* NbRuIrCo (space group Pmmm), +1.6% biaxial strain in the (001) plane: HSE06 lowest optical phonon at the zone centre (negative if imaginary) 141.9 cm⁻¹
* ordered ZnS$_{0.8}$Te$_{0.2}$ (space group R3m): r2SCAN hole mass (harmonic mean over directions) 0.321 m_e
* HfV$_{2}$S$_{4}$Se$_{2}$ (space group P-3m1): rVV10 elastic constant C13 15.95 GPa, elastic constant C33 43.70 GPa, elastic constant C44 12.90 GPa, largest spin moment on one atom 1.110 μB, Poisson's ratio (Hill average) 0.254
* In$_{2}$BiSbSe$_{4}$ (space group P2/m), (001) in-plane biaxial strain of +1.6%: PET-OMAD-S (machine-learned potential) energy relative to the unstrained cell 1.441 meV/atom, mean in-plane stress, positive in tension 0.557 GPa